DFT results

HSE06 gives Na3Ba3Sb2Bi (space group P-62m) a hole effective mass (harmonic mean over directions) of 0.268 m_e.
rev-vdW-DF2 gives AlInSe5 (space group Cc) (remark: doubtful) a hole effective mass (harmonic mean over directions) of 1.122 m_e.
r2SCAN gives ordered Cd0.8Zn0.2S0.8Se0.2 (space group R3m) a hole effective mass (harmonic mean over directions) of 0.354 m_e.
TPSS gives InGa2BNP3 (space group P1) a hole effective mass (harmonic mean over directions) of 0.395 m_e.
HLE16 predicts that AgZn2GaS4 (space group I-42m) has a hole effective mass (harmonic mean over directions) of 1.009 m_e.
r2SCAN gives Al6AsP5 (space group R3) a hole effective mass (harmonic mean over directions) of 0.449 m_e and a median photon energy of the optical transitions of 5.235 eV.
LDA gives Sn3O4 (space group P21/c) a hole effective mass (harmonic mean over directions) of 1.251 m_e.
r2SCAN+D3(BJ) predicts that Ga3AlBAs5 (space group Imm2) has a hole effective mass (harmonic mean over directions) of 0.174 m_e.
LDA gives CsZnInP2 (space group C2/m) a hole effective mass (harmonic mean over directions) of 0.672 m_e.
PBEsol predicts that Mg2Zn4S5Se (space group P1) has a hole effective mass (harmonic mean over directions) of 0.467 m_e and a mixing energy relative to Zn6S5Se and Mg6S5Se in the R3 structure of 5.508 meV atom⁻¹.
r2SCAN+SOC predicts that Ba2Sr2Bi2S (space group I4/mmm) has a hole effective mass (harmonic mean over directions) of 0.233 m_e.
PBEsol predicts that CsKSc2Te4 (space group C2/m) has a hole effective mass (harmonic mean over directions) of 0.319 m_e and a mixing energy relative to CsScTe2 and KScTe2 in the P63/mmc structure of 8.802 meV atom⁻¹.
r2SCAN+D4 gives ordered Mg0.2Hg0.4Zn0.4Se (space group I-4m2) a hole effective mass (harmonic mean over directions) of 0.220 m_e.
r2SCAN predicts that Li3AlGa2O6 (space group Cm) (remark: doubtful) has a hole effective mass (harmonic mean over directions) of 1.514 m_e.
PBEsol gives LiTaRuSi (space group F-43m) a hole effective mass (harmonic mean over directions) of 0.610 m_e, a G_H of 98.41 GPa, a Young's modulus (Voigt–Reuss–Hill average) of 253.8 GPa, a C11 of 280.0 GPa and a C12 of 161.3 GPa.
PBEsol+D3 predicts that Cs2SiH6 (space group P-3m1) has a hole effective mass (harmonic mean over directions) of 1.314 m_e.